- Si on Al's site in a stack of amorphous Al2O3 between Mo(110) electrodes, 3.1 Å from the electrode's outer plane at interface 1, in the amorphous Al2O3, at a site bonded to 4 O, 8.9×10¹³ per cm²: LAK (remark: one site in one model; not checked against measurements) formation energy at the electrode's Fermi level (against Si and fcc Al) 1.56 eV
- amorphous mixed oxide of indium, gallium and zinc in the atomic proportions 2:1:2, O atom (bonded to 2 In, 1 Ga and 1 Zn at 1.84 to 2.30 Å), pristine, quenched model 4: r2SCAN with semicore states (remark: such values missed their lab check; a learned potential made the glass) quadrupole coupling C_Q of ¹⁷O -3.48 MHz
- gaseous Mo(OtBu)4: PBE0-D3(BJ) (remark: a ground state's spin is unsure) Mo-O distance (centre to ligand) 1.855 Å, intrinsic atomic orbital charge on the central Mo 1.27 e, Bader charge on the central Mo 2.13 e
- NiAl in Pm-3m, free-standing 1.82 nm thick (110) film, 9 atomic layers, with 8.6 O atoms/nm² adsorbed in an ordered layer on the top face: PBEsol on rescaled r2SCAN geometries (remark: not checked against measurements) adsorption energy per O atom (against ½ O2, negative if bound, without zero-point energy) -3.51 eV